DFT results

At the r2SCAN level, Ca3 O12 Pb1 Ti4 [Pm] shows a nearest neighbours (Ti–O) of 1.86 Å, a nearest neighbours (Ca–O) of 2.35 Å and a nearest neighbours (Pb–O) of 2.42 Å. At the r²SCAN+rVV10 level, As3 Ba2 Pa1 [C2/m] shows a nearest neighbours (Pa–As) of 2.89 Å and a nearest neighbours (Ba–As) of 3.16 Å. At the r2SCAN level, Ba1 Er2 O5 Zn1 [Pnma] shows a nearest neighbours (Zn–O) of 1.97 Å, a nearest neighbours (Er–O) of 2.27 Å and a nearest neighbours (Ba–O) of 2.70 Å. At the r²SCAN+rVV10 level, Hg1 I6 K2 Mg1 [P1] shows a nearest neighbours (Mg–I) of 2.67 Å, a nearest neighbours (Hg–I) of 2.71 Å and a nearest neighbours (K–I) of 3.46 Å. According to r2SCAN, C2 La6 N1 S3 [C2/m] has a nearest neighbours (La–N) of 2.70 Å, a nearest neighbours (La–C) of 2.72 Å and a nearest neighbours (La–S) of 2.99 Å. At the r²SCAN+U level, Co1 Cr4 Mg1 O8 [F-43m] shows a nearest neighbours (Mg–O) of 1.97 Å, a nearest neighbours (Co–O) of 1.98 Å and a nearest neighbours (Cr–O) of 2.00 Å. At the r2SCAN level, Ag2 Ca8 Pd1 [C2/m] shows a nearest neighbours (Ca–Ag) of 3.06 Å and a nearest neighbours (Ca–Pd) of 3.10 Å. According to r2SCAN, NbV2Si6 [C222] has a nearest neighbours (Si–Si) of 2.45 Å, a nearest neighbours (V–Si) of 2.49 Å and a nearest neighbours (Nb–Si) of 2.58 Å. At the r2SCAN level, Ge4 Pd3 Rh1 [Pm] shows a nearest neighbours (Rh–Ge) of 2.44 Å and a nearest neighbours (Pd–Ge) of 2.47 Å. According to r²SCAN+rVV10, Br1 Cl7 Pu3 [P3m1] has a nearest neighbours (Pu–Cl) of 2.75 Å and a nearest neighbours (Pu–Br) of 2.97 Å. According to r2SCAN, La2 Mg5 Sc1 [I4/mmm] has a nearest neighbours (Mg–Mg) of 3.10 Å, a nearest neighbours (Sc–Mg) of 3.10 Å and a nearest neighbours (La–Mg) of 3.39 Å. According to r2SCAN, LaZrGe [P4/nmm] has a nearest neighbours (Zr–Ge) of 2.91 Å and a nearest neighbours (La–Ge) of 3.21 Å. According to r2SCAN, NaEuP2O7 [P21/c] has a nearest neighbours (P–O) of 1.50 Å, a nearest neighbours (Na–O) of 2.22 Å and a nearest neighbours (Eu–O) of 2.34 Å. At the r2SCAN level, Al2 Au2 Pd3 [C2/m] shows a nearest neighbours (Pd–Al) of 2.57 Å and a nearest neighbours (Au–Al) of 2.61 Å. According to r2SCAN, Ce1 Ga6 Ni1 [P4/mmm] has a nearest neighbours (Ga–Ga) of 2.39 Å, a nearest neighbours (Ni–Ga) of 2.48 Å and a nearest neighbours (Ce–Ga) of 3.24 Å. At the r²SCAN+U level, CaMn4O8 [R-3m] shows a nearest neighbours (Mn–O) of 1.91 Å and a nearest neighbours (Ca–O) of 2.36 Å. At the r2SCAN level, Cd1 O8 S2 Sr1 [P-3] shows a nearest neighbours (S–O) of 1.48 Å, a nearest neighbours (Cd–O) of 2.27 Å and a nearest neighbours (Sr–O) of 2.74 Å. According to r2SCAN, Au2 Rh1 Y1 [P4/mmm] has a nearest neighbours (Au–Au) of 2.89 Å and a nearest neighbours (Y–Rh) of 2.89 Å. According to r2SCAN, Cu5 S4 Y1 [Immm] has a nearest neighbours (Cu–S) of 2.32 Å and a nearest neighbours (Y–S) of 2.71 Å. According to r2SCAN, Au3 Ga1 Y4 [Pmm2] has a nearest neighbours (Au–Ga) of 2.90 Å, a nearest neighbours (Au–Au) of 2.99 Å and a nearest neighbours (Y–Au) of 3.00 Å. According to r2SCAN, Ba3 Ca7 Ga4 [C2/m] has a nearest neighbours (Ca–Ga) of 3.13 Å and a nearest neighbours (Ba–Ga) of 3.62 Å. According to r²SCAN+rVV10, Bi2 Cs8 Te1 [Immm] has a nearest neighbours (Cs–Te) of 3.78 Å, a nearest neighbours (Cs–Bi) of 3.90 Å and a nearest neighbours (Cs–Cs) of 3.91 Å. At the r2SCAN level, Hf2 Mn1 [P-3m1] shows a nearest neighbours (Hf–Mn) of 2.84 Å. According to r2SCAN, Ba2 Cu1 O6 Te1 [C2/m] has a nearest neighbours (Te–O) of 1.91 Å, a nearest neighbours (Cu–O) of 1.96 Å and a nearest neighbours (Ba–O) of 2.71 Å.